When NiPd2Te6 [P-31m] is calculated with r2SCAN+rVV10, the net magnetic moment μ is 0.0 Bohr magnetons per atom.
We ran r²SCAN on LiCoSeS [P3m1] and found that its net magnetic moment μ is 0.0 Bohr magnetons per atom.